TcPbLi2Cl8 (P-1); r2SCAN+rVV10; formation energy from the elements -1.47 eV atom⁻¹
CoBaF4 (Cc); HSE06 hybrid DFT; largest absolute integrated magnetization in any Co atomic sphere 2.62 μ_B [experiment: CoBaF4 (Cmc21): ordered moment 3.4 μB (for Co, 4.7 K)]